Simulation summary

ordered Rb2S0.5Se0.5 (P4/mmm, No. 123) by vdW-DF-cx (remark: without LO-TO splitting) => highest-frequency Γ mode without LO–TO splitting 168 1/cm
CdI2-type nickel(IV) oxide, -1.6% uniaxial strain along [1-100] by HSE06+D3 (remark: doubtful: two programs disagree under rVV10) => computed min. direct gap 2.868 eV
ScHfMo4 (F-43m, No. 216), at 2.5 GPa by r2SCAN+SOC => volume per atom 17.7 Å³/atom
Ti3V3C2N4 (P3m1, No. 156) by r2SCAN+SOC => computed electronic band gap 0.00 eV